DD-RSH-CAM predicts that Ca2Li3N4P in P2_1, #4 has a calculated excess of the least direct gap over the band gap by DD-RSH-CAM of 0.04 eV. DFT-r2SCAN predicts that BiCu4Na2O8 in P2_1/c, #14 has a volume of 12 Å³/atom. DFT-r2SCAN gives LiZn2Be2AlS6 in Pna21 a shear modulus of 39 GPa and a Young's modulus of 100 GPa. DFT-r2SCAN predicts that PdSmSn in Pnma, #62 (remark: 4f moments left out) has a net moment of 0.0 μB/atom. r2SCAN+rVV10 predicts that BiTe2Tl in R-3m, #166 (spin-paired calculation) has a density of 8.00 g/cm³ and a cohesive energy of 2.82 eV/atom. Experimentally, BiTe2Tl (rhombohedral, R-3m) has a density of 8.06 g/cm³ (experimental density). r2SCAN+rVV10 gives CaGaLiN2 in P2_1/c, #14 a calculated least direct gap of 2.81 eV. DFT-r2SCAN gives BaS3Si in Pnma, #62 a density of 3.52 g/cm³, an energy above competing phases of 62 meV/atom and a cohesive energy of 4.62 eV/atom. DFT-r2SCAN gives CGa2PtTa3 in Fd-3m, #227 a shear modulus of 134 GPa and a Young's modulus of 336 GPa. DFT-r2SCAN predicts that the (120) face of Ag10BaLa in Pmmm, #47 has a surface energy of 0.8 J/m2. r2SCAN+rVV10 gives CsAgHg2Si2Te6 in P-1 an energy of formation of -0.3 eV/atom. DFT-r2SCAN predicts that spurrite CCa5O11Si2 has a net moment of 0.0 μB/atom. r2SCAN+rVV10 gives BiGe3Th4 in I4/mmm, #139 a volume of 30 Å³/atom. r2SCAN+rVV10 gives BaIr2Ge2 in I4/mmm a volume of 21 Å³/atom. r2SCAN+rVV10 predicts that CdMn3Te4 in P-43m, #215 has a volume of 32 Å³/atom. r2SCAN+U predicts that As2Co3O6 in Pbam, #55 has a density of 4.00 g/cm³ and an energy above competing phases of -22 meV/atom. DFT-r2SCAN predicts that GaMnN2 in P-4m2, #115 has a bulk modulus of 178 GPa. r2SCAN+U gives the (110) face of Ge2MoO6 in C2/c, #15 a surface energy of 0.7 J/m2. DFT-r2SCAN predicts that IrO6Os2 in Pbcn, #60 has a volume of 11 Å³/atom. DFT-r2SCAN gives RuTeZr in Pnma, #62 a volume of 19 Å³/atom. a constant relaxation time in r2SCAN with spin-orbit coupling predicts that Ba3BiO5 in C2, #5 (temperature: 300, doping: 20) has a Seebeck coefficient with 10²⁰ electrons per cm³ at 300 K from the bands alone of -61 μV/K and a Seebeck coefficient with 10²⁰ holes per cm³ at 300 K from the bands alone of 152 μV/K. r2SCAN+rVV10 predicts that BiLa2S in R-3m, #166 has a calculated band gap of 0.0 eV. r2SCAN+rVV10 gives BiSnNb2S4 in P3m1 a volume of 21 Å³/atom. DFT-r2SCAN predicts that the (100) face of Mg2S4Th in Pnma, #62 has a surface energy of 0.7 J/m2. DFT-r2SCAN gives Ni4Sb2Sm in I4/mcm, #140 a density of 9.23 g/cm³, an energy above competing phases of 43 meV/atom and a states at Fermi level of 0.56 per eV per atom. DFT-r2SCAN gives the (011) surface of Na3CuAl4O8 in P1 a surface energy of 1.3 J/m2. DFT-r2SCAN gives In3Pd2Sn in Pn-3m, #224 a calculated band gap of 0.0 eV. DFT-r2SCAN predicts that MgAl4GeN6 in P21 has a shear modulus of 117 GPa and a Young's modulus of 292 GPa. DFT-r2SCAN gives BeN2Th in Pnma, #62 a bulk modulus of 129 GPa. DFT-r2SCAN predicts that the (100) surface of Y5Ge4 in Cmce has a work function of 4.6 eV. derived from the study of a defect (r2SCAN, against HSE06's band edges), and from the study of self-trapping (r2SCAN, with the carrier's self-interaction removed) predicts that a H_{i} center in BaNb2O6 in Pbam, #55 has a cost of replacing a hole by a proton of -1.65 eV. r2SCAN+U gives RbBaBiF6 in Cm (species: La) an energy given off on taking up solid La of 7.32 eV per La atom and a mass that the first step takes up as La of 25.5 %. r2SCAN+rVV10 predicts that BaZrSeS2 in Pnma has a density of 4.77 g/cm³, an energy above competing phases of 16 meV/atom and a cohesive energy of 5.48 eV/atom.